{"compound": "ZrTaCoNi3", "space_group": "Cm", "system": "Cm chemical order, 33% hetero-pairs", "method": "EAM (force field)", "volume [Å³ per atom]": 13.1}
{"compound": "Ru4CoAu4", "space_group": "I4/mmm", "system": "biaxially strained by -3.6% in the (100) plane", "method": "hybrid DFT (HSE06)", "remark": "doubtful", "volume [Å³ per atom]": 15.0}